Calculated properties

compound; space group; case; method; remark; result
Ti3MoIr2; Cmmm; -1% biaxial strain in the (001) plane; MACE-MPA-0 (machine-learned potential); without LO-TO splitting; highest optical phonon frequency at Γ 244 cm⁻¹
monoclinic Al1 As1 Ga2 P2; Cm, monoclinic; -; DD-PBE0; -; theoretical band gap 1.98 eV
trigonal Al1 In2 N2 Sb1; P3m1, trigonal; -; AM05; -; atomic volume 19.0 Å³/atom
orthorhombic Br2 Ca1 Cl1 K1; Cmcm, orthorhombic; -; PET-OMat-S (machine-learned potential); -; heat of formation -2.20 eV per atom
Ca2OPo; P4/nmm; -; GAM; doubtful; direction-averaged hole mass mh (harmonic mean) 0.358 m_0
tetragonal In2 Ru3 W1; P4/mmm, tetragonal; -; LAK; -; mean density of states in a window of roughly ±0.2 eV centred on EF 0.546 states/eV per atom
monoclinic Au1 Pd1 Zn1; Cm, monoclinic; under biaxial strain of -2.25% in the (001) plane; DFT-HSE06; -; "mean density of states in a window of roughly ±0.2 eV centred on EF 0.207 states/eV per atom; energy relative to the unstrained structure 11.26 meV atom⁻¹; average in-plane stress (tensile positive) -4.838 GPa"
trigonal Mo1 S3 Se5 W3; P3m1, trigonal; under biaxial strain of +1% in the (0001) plane; HSE06+D3(BJ); -; theoretical band gap 0.88 eV
YLu2F3Br6; C2/m; -; HSE06+D3(BJ); -; atomic volume 27.0 Å³/atom
monoclinic S2 Sc2 Se1; Pm, monoclinic; -; DFT-PBEsol; -; bulk modulus 45 GPa
Ag2GaTlO4; P-3m1; -; DFT-PBEsol; -; bulk modulus 124 GPa
hexagonal Au1 Si1 Y1; P6_3mc, hexagonal; -; BEEF-vdW; -; heat of formation -0.76 eV per atom